DFT-r2SCAN run on hexagonal LaNiGe (No. 194), neutral vacancy on the Ni sublattice, 24-atom host supercell finished: density of states within about 0.4 eV of the Fermi level = 0.847 states/eV per atom